Calculated properties

1. β-Ga₂O₃, complex formed by a tin-on-gallium substitution and a nitrogen-on-oxygen substitution, in its lowest form at each charge: HSE06 (remark: the pair may not be bound; not checked against measurements) lowest of the three principal elastic dipole components, charge +2, Fermi level pinned to the VBM (positive = lattice dilation) -0.8 eV, second-largest principal value of the elastic dipole tensor P_ij at q = +2 with the Fermi level at the valence band edge (positive sign for expansion) 14.0 eV, maximum principal elastic dipole, charge +2, E_F − E_VBM = 0 (positive for expansion) 16.8 eV
2. monoclinic ZrO₂, complex formed by a scandium-on-zirconium substitution and a nitrogen-on-oxygen substitution, in its lowest form at each charge: r2SCAN (remark: the supercell may bias an open shell's anisotropy; not checked against measurements) lowest of the three principal elastic dipole components, charge +1, Fermi level pinned to the VBM (positive = lattice dilation) -0.7 eV, second-largest principal value of the elastic dipole tensor P_ij at q = +1 with the Fermi level at the valence band edge (positive sign for expansion) 0.5 eV, maximum principal elastic dipole, charge +1, E_F − E_VBM = 0 (positive for expansion) 6.4 eV
3. monoclinic HfO₂ (space group P2₁/c, No. 14), complex formed by a tungsten-on-hafnium substitution and a silicon-on-hafnium substitution, in its lowest form at each charge: r2SCAN (remark: the supercell may bias an open shell's anisotropy; not checked against measurements) lowest principal elastic dipole moment at charge 0 (positive sign: defect expands the lattice) -19.1 eV, P_2 (q = 0), elastic dipole tensor eigenvalue with P_1 ≤ P_2 ≤ P_3 (positive for expansion) -0.6 eV, P_1 in the 0 charge state (elastic dipole principal values ordered P_1 ≥ P_2 ≥ P_3, positive for dilatation of the crystal) 2.1 eV